Task: estimate the MACE-MPA-0 (machine-learned potential) result for B4 In1 Sc3 [Pmmm] (remark: doubtful: it relaxed to a cell whose proportions differ from the given one's by over 8%).
Answer: formation energy from the elements -0.66 eV/atom

Q: What does PET-OMAD-S (machine-learned potential) give for Ge1 Na2 S3 Se1 Zn1 [Cm]?
A: The formation energy from the elements is -0.76 eV/atom.

Q: What does PBEsol give for Ag1 In2 Na1 S4 [I-4]?
A: The formation energy from the elements is -0.65 eV/atom.

Q: What does HSE06 give for Cu2 Mg1 Sr1 Zn2 [P-3m1]?
A: The formation energy from the elements is -0.16 eV/atom.

Q: What does HSE06 give for Sr2AlVO6 [Fm-3m]?
A: The formation energy from the elements is -2.91 eV/atom.

Task: estimate the RPA@r2SCAN result for ordered Zn0.25Cd0.75O [Pmmm].
Answer: formation energy from the elements -1.32 eV/atom

Q: What does MACE-MPA-0 (machine-learned potential) give for ordered Ga0.25Sc0.5Al0.25N [Cm]?
A: The formation energy from the elements is -1.23 eV/atom.

Q: What does mBEEF give for Br1 Cl4 In3 Na2 [C2/m] (remark: doubtful: it includes the strain energy of another functional's geometry)?
A: The formation energy from the elements is -1.31 eV/atom.

Task: estimate the PET-OMat-S (machine-learned potential) result for Cu1 Sn1 Ti1 [P6_3mc].
Answer: formation energy from the elements -0.22 eV/atom

Q: What does LDA give for C1 Ti1 V1 [P-3m1] (m/n superlattice, m = 2, n = 2) (remark: doubtful: it includes the strain energy of another functional's geometry)?
A: The formation energy from the elements is -0.57 eV/atom.

Task: estimate the PET-MAD-S 1.6+D3(BJ) (machine-learned potential) result for ordered Cd0.75Mg0.25S0.25Te0.75 [P3m1].
Answer: formation energy from the elements -0.72 eV/atom

Task: estimate the rSCAN result for Ba2 Pd1 Sr2 [P4/mmm] (remark: doubtful: it includes the strain energy of another functional's geometry).
Answer: formation energy from the elements -0.26 eV/atom

Q: What does PET-OMAD-S+D3(BJ) (machine-learned potential) give for Br2 Cl1 I1 [C2/m]?
A: The formation energy from the elements is -0.44 eV/atom.

Task: estimate the PET-MAD-S 1.6 (machine-learned potential) result for Cs4SeS5 [Cm].
Answer: formation energy from the elements -1.02 eV/atom

Q: What does BEEF-vdW give for In2 Rh1 [P4/mmm]?
A: The formation energy from the elements is -0.27 eV/atom.

Task: estimate the r²SCAN result for Al2AgCu5 [P4/mmm].
Answer: formation energy from the elements -0.12 eV/atom